Formula & Space group & System & Functional & Surface energy γ [J/m^2] & experiment \\
\hline
(1 0 1) GeNbRh surface & #62 & - & r2SCAN & 2.33 & - \\
(1 1 0) 3C-silicon carbide surface & #216 & - & r²SCAN+rVV10 & 3.42 & SiC (hexagonal, P63mc): mean surface energy 3 J/m² \\
(1 1 6) Cu$_{6}$Fe$_{2}$Pb$_{3}$S$_{12}$Zn surface & #82 & - & r2SCAN & 0.34 & - \\
(3 1 2) C16 NiZr$_{2}$ surface & #140 & NSP calculation & r2SCAN & 1.91 & - \\